DFT results

At the r2SCAN+rVV10 level, Pca2_1 ZrO2:Mo with 6.25% Mo and 3.12% charge-compensating vacancies, both on the cation sublattice (0 GPa, one Zr29Mo2O64 quasirandom supercell, spatially uniform +P to −P switching, cross-plane oxygen motion through Pbcm) shows a mean anion displacement relative to the cations of 0.697 Å and a path-averaged Z* per anion of -2.04 e.
At the r2SCAN+rVV10 level, wurtzite Al0.67Sc0.33N with Ge on 18.8% of the cation sites and compensating vacancies on 6.25% of the cation sites (stress-free, one quasi-random Al20Sc16Ge9N48 cell, uniform polarization reversal through the layered hexagonal structure) shows a mean anion displacement relative to the cations of 0.973 Å and a path-averaged Z* per anion of -3.06 e.
At the r2SCAN+rVV10 level, HfO2, polar orthorhombic phase (Pca21) ((001)-oriented layer strained biaxially by -1%, whole-crystal polarization flip in which oxygen goes through the planes of metal atoms, by way of Pbcm) shows a mean anion displacement relative to the cations of 0.681 Å and a path-averaged Z* per anion of -2.01 e.
According to r2SCAN+rVV10, wurtzite AlN with La on 16.7% of the cation sites ((0001) film at -1% biaxial strain, one quasi-random Al40La8N48 cell, uniform polarization reversal through the layered hexagonal structure) has a mean anion displacement relative to the cations of 1.259 Å and a path-averaged Z* per anion of -2.93 e.
According to r2SCAN+rVV10, HfO2:Sr (Pca2₁, 3.12% cation-site substitution, 1.56% of O sites vacant for charge balance) ((111) layer under equibiaxial strain of -2%, one Hf31SrO63 special quasi-random cell, domain-wall-free switching through Pbcm with oxygen displaced across the cation layers) has a mean anion displacement relative to the cations of 0.647 Å and a path-averaged Z* per anion of -2.04 e.
According to r2SCAN+rVV10, Hf0.5Zr0.5O2:Mg (Pca2₁, 3.12% cation-site substitution, 1.56% of O sites vacant for charge balance) (ε = -2% (biaxial), (111) film, Zr16Hf15MgO63 SQS supercell, uniform P reversal along the tetragonal-mediated path) (remark: the tetragonal structure is distorted) has a mean anion displacement relative to the cations of 0.556 Å and a path-averaged Z* per anion of -1.97 e.
According to r2SCAN+rVV10, ZrO2:Ge (Pca2₁, Ge on 3.12% of cation sites) (stress-free, single Zr31GeO64 special quasirandom structure, collective polarization reversal through the nonpolar tetragonal intermediate) has a mean anion displacement relative to the cations of 0.528 Å and a path-averaged Z* per anion of -1.96 e.
According to r2SCAN+rVV10, Sc,Ta-codoped polar orthorhombic ZrO2 (Pca2₁) with 3.12% Sc and 3.12% Ta on the cation sites (0 GPa, one Zr30ScTaO64 quasirandom supercell, spatially uniform +P to −P switching, cross-plane oxygen motion through Pbcm) has a mean anion displacement relative to the cations of 0.696 Å and a path-averaged Z* per anion of -2.02 e.
At the r2SCAN+rVV10 level, polar orthorhombic (Pca21) HfO2 with Ce on 9.38% of the cation sites (stress-free, one quasi-random Hf29Ce3O64 cell, uniform polarization reversal with oxygen crossing the cation planes, through Pbcm) shows a mean anion displacement relative to the cations of 0.726 Å and a path-averaged Z* per anion of -2.05 e.
At the r2SCAN+rVV10 level, ZrO2:Y (Pca2₁, 6.25% cation-site substitution, 1.56% of O sites vacant for charge balance) ((111)-oriented film at -2% epitaxial strain, biaxial, one Zr30Y2O63 special quasirandom structure, uniform switching in which polar layers become spacers and vice versa) shows a mean anion displacement relative to the cations of 0.559 Å and a path-averaged Z* per anion of -1.98 e.
According to r2SCAN+rVV10, AlN (wurtzite), Mg content 12.5% and Si content 12.5% of cation sites (σ = 0, Al36Mg6Si6N48 SQS (one configuration), homogeneous P reversal, wurtzite → h-BN-like → inverted wurtzite) has a mean anion displacement relative to the cations of 1.176 Å and a path-averaged Z* per anion of -2.99 e.
At the r2SCAN+rVV10 level, polar orthorhombic (Pca21) HfO2 with Ti on 3.12% of the cation sites (stress-free, one quasi-random Hf31TiO64 cell, uniform polarization reversal with the polar and spacer layers swapping roles) shows a mean anion displacement relative to the cations of 0.571 Å and a path-averaged Z* per anion of -1.95 e.
According to r2SCAN+rVV10, polar orthorhombic (Pca21) Hf0.5Zr0.5O2 with In on 18.8% of the cation sites and compensating vacancies on 4.69% of the O sites (stress-free, one quasi-random Hf13Zr13In6O61 cell, uniform polarization reversal with the polar and spacer layers swapping roles) (remark: the polar phase is strongly distorted; a more distorted form of the stress-free polar phase is lower) has a mean anion displacement relative to the cations of 0.435 Å and a path-averaged Z* per anion of -1.94 e.
At the r2SCAN+rVV10 level, polar orthorhombic (Pca21) Hf0.5Zr0.5O2 with Ce on 6.25% of the cation sites ((111) film at +1% biaxial strain, one quasi-random Hf15Zr15Ce2O64 cell, uniform polarization reversal with the polar and spacer layers swapping roles) shows a mean anion displacement relative to the cations of 0.542 Å and a path-averaged Z* per anion of -1.95 e.
At the r2SCAN+rVV10 level, ZrO2:Sn (Pca2₁, Sn on 25% of cation sites) (zero external stress, one special quasi-random Zr24Sn8O64 cell, domain-wall-free switching with interchange of the spacer and polar layers) shows a mean anion displacement relative to the cations of 0.417 Å and a path-averaged Z* per anion of -1.89 e.
According to r2SCAN+rVV10, polar orthorhombic (space group No. 29) HfO2 co-substituted with La (6.25% of cation sites) and Y (6.25% of cation sites) plus compensating O-site vacancies (3.12% of O sites) (zero external stress, one special quasi-random Hf28La2Y2O62 cell, domain-wall-free switching with interchange of the spacer and polar layers) has a mean anion displacement relative to the cations of 0.479 Å and a path-averaged Z* per anion of -1.95 e.
At the r2SCAN+rVV10 level, polar orthorhombic (Pca21) ZrO2 with Cd on 3.12% of the cation sites and compensating vacancies on 1.56% of the O sites (stress-free, one quasi-random Zr31CdO63 cell, uniform polarization reversal with the polar and spacer layers swapping roles) shows a mean anion displacement relative to the cations of 0.551 Å and a path-averaged Z* per anion of -1.97 e.
At the r2SCAN+rVV10 level, AlN (wurtzite), Mg content 4.17% and Ti content 4.17% of cation sites (σ = 0, Al44Mg2Ti2N48 SQS (one configuration), homogeneous P reversal, wurtzite → h-BN-like → inverted wurtzite) shows a mean anion displacement relative to the cations of 1.167 Å and a path-averaged Z* per anion of -2.98 e.
According to r2SCAN+rVV10, wurtzite ZnO containing 16.7 at.% strontium relative to total cations (σ = 0, Zn40Sr8O48 SQS (one configuration), homogeneous P reversal, wurtzite → h-BN-like → inverted wurtzite) has a mean anion displacement relative to the cations of 1.207 Å and a path-averaged Z* per anion of -2.01 e.
At the r2SCAN+rVV10 level, polar orthorhombic (Pca21) Hf0.5Zr0.5O2 with Sc on 6.25% of the cation sites, compensating vacancies on 1.56% of the O sites and uncompensated vacancies on 3.12% of the O sites (stress-free, one quasi-random Hf15Zr15Sc2O61 cell, uniform polarization reversal through the tetragonal structure) shows a mean anion displacement relative to the cations of 0.555 Å and a path-averaged Z* per anion of -1.95 e.
At the r2SCAN+rVV10 level, ZrO2:Ti (Pca2₁, Ti on 18.8% of cation sites) (0 GPa, one Zr26Ti6O64 quasirandom supercell, spatially uniform +P to −P switching, cross-plane oxygen motion through Pbcm) shows a mean anion displacement relative to the cations of 0.746 Å and a path-averaged Z* per anion of -2.02 e.
According to r2SCAN+rVV10, ZrO2 in the polar orthorhombic Pca2_1 structure with Ce replacing 6.25% of the cations, the dopants filling adjacent (001) cation planes of the polar phase in turn (zero stress, Zr30Ce2O64 supercell, homogeneous switching with the polar and spacer layers exchanging roles) has a mean anion displacement relative to the cations of 0.556 Å and a path-averaged Z* per anion of -1.96 e.
According to r2SCAN+rVV10, ZrO2:Gd (Pca2₁, 6.25% cation-site substitution, 1.56% of O sites vacant for charge balance) ((001)-oriented film at +3% epitaxial strain, biaxial, one Zr30Gd2O63 special quasirandom structure, uniform switching in which polar layers become spacers and vice versa) has a mean anion displacement relative to the cations of 0.444 Å and a path-averaged Z* per anion of -1.85 e.
At the r2SCAN+rVV10 level, polar orthorhombic (Pca21) HfO2 with Mg on 6.25% of the cation sites and compensating vacancies on 3.12% of the O sites (stress-free, one quasi-random Hf30Mg2O62 cell, uniform polarization reversal with oxygen crossing the cation planes, through Pbcm) shows a mean anion displacement relative to the cations of 0.737 Å and a path-averaged Z* per anion of -2.01 e.